DFT results

Within DFT (PBEsol), a neutral vacancy on the Ti sublattice (next to 6 Al and 8 Ti) in Ti3Al2 (#166) (35-atom cell, Ti-rich) is found to have an E_f of 1.73 eV.